At the PBEsol level, Li₃Cd (Fm3̄m) (uniaxial strain ε = +0.75% along [111]) (remark: doubtful: the k-mesh, or the interpolation on it, may be too coarse) shows a density of states within about 0.2 eV of the Fermi level of 0.445 states/eV per atom and a mean Fermi velocity of 7.802 10⁵ m/s.